Computed values

We ran PBEsol on Si: silicon with 1 B and 1 Sn added, and 3 Si removed, in charge state −1, structure 543c0b and found that its energy relative to the initial configuration is -0.72 eV.